Calculated properties

Compound; Symmetry; Case; Theory; Remark; Result
wolframite-type scandium orthotantalate; P2/c; (010) biaxial strain, ε = +1.5%; PBEsol; without LO-TO splitting; highest-frequency Γ mode without LO–TO splitting 801 cm^-1
W2TiMoTe8; P-6m2; -0.75% uniaxial strain along [11-20]; HISS; doubtful; computed Eg (direct) 0.835 eV
Na5RbH6; P-62m; -; PBEsol; -; formation enthalpy -0.1 eV/atom
Mg2ZnIn; Cmmm; on the lattice of Mg2AuIn; WC; -; D(E) averaged from about 0.2 eV below to about 0.2 eV above EF 0.396 states/eV per atom
B2NP; P3m1; -; HSE06; -; "unit cell dimension a 2.874 Å; c-axis length 4.842 Å; crystallographic density Dx 3.192 g/cc; ⟨dNN⟩ 1.687 Å; shortest N–neighbor distance in the first coordination shell 1.589 Å; maximum first-shell N–neighbour separation r_max 1.730 Å"
VMo2Ti; F-43m; -; HSE06; -; incompressibility 220 GPa
In2BaTe4; P4/nbm; -; PBEsol; doubtful; CBM effective mass 0.24 m_0
Hf2ZrCaO7; C2; -; SOGGA; -; "average electronic part of the relative permittivity 3.822; n∞ (orientational average) 1.955"
BaSrPb2Br8; P-1; -; LDA; -; formation enthalpy -1.8 eV/atom
TaHfCN; Pmma; -; WC; -; computed band gap 0.0 eV
Al2GaBSb4; R3m; -; SCAN+rVV10; -; D(E) averaged from about 0.2 eV below to about 0.2 eV above EF 0.032 states/eV per atom
Lu2SSeH2; P-3m1; -; r²SCAN; -; V/N 15 Å³ per atom
Mo3WN4; P3m1; -; r²SCAN; -; V/N 12 Å³ per atom
gamma′-AlPt3; -; +1.6% (110) biaxial strain, out-of-plane dimension fixed; MEAM (force field); -; lowest q = 0 optical phonon frequency ν_opt (minus sign if imaginary) 117.0 cm^-1
HgAg2GeS4; I-42m; (001) biaxial strain, ε = -1%; PET-OMAD-S (machine-learned potential); -; "E(ε) − E(0) 0.726 meV/atom; avg. in-plane stress (+ = tension) -0.520 GPa"
In7Sn2; P-31m; -; OFR2; -; formation enthalpy 0.0 eV/atom